## Ca3 Cu2 Mg2 P4 [P-3m1]
r2SCAN results
direction-averaged hole mass m<sub>h</sub> (harmonic mean): 0.225 m_e
optical transition energy (median): 3.963 eV

## ZrO2 [P42/nmc], +0.75% shear strain between [001] and [110]
WC results
remark: doubtful
direction-averaged hole mass m<sub>h</sub> (harmonic mean): 1.590 m_e

## Te1 Zn1
r2SCAN results
direction-averaged hole mass m<sub>h</sub> (harmonic mean): 0.226 m_e
experiment: hole mass = 0.6 m_e (zinc blende, single value)

## MgMn2Cl6 [C2/m]
rVV10 results
remark: not the ground state; doubtful
direction-averaged hole mass m<sub>h</sub> (harmonic mean): 2.851 m_e